Calculated properties

Crystal  Space group  Functional  Calculated lowest direct bandgap [eV]
orthorhombic perovskite bismuth indate  Pna21, no. 33  r2SCAN0  5.397